Simulation summary

Hf3O (P6_322, no. 182) was studied in PBEsol, where its ΔEf equals -1.5 eV atom⁻¹. Within DD-r2SCANH, CoI3 (C2/m) is found to have a theoretical largest energy gap near the Fermi level of 1.575 eV and a theoretical HOMO-LUMO gap of 1.575 eV. Within HSE06, the (110) TaYO4 surface (Pmn2_1, no. 31) (9.7 Å thick layer) (remark: doubtful: the cells may differ in a second way, such as a distortion that only some of them made, so their differences needn't come from the stated change) is found to have an ionization potential (IP) of 6.7 eV. Within PBEsol+D3(BJ), Bi substituting for S in Ag3AsS4 (I-42m) (1 in 32) (remark: doubtful: the moment doesn't fit the electron count, so bands are partly filled on this k-mesh) is found to have a net spin magnetisation per cell of 0.769 Bohr magnetons and a largest on-site spin moment of 0.257 Bohr magnetons.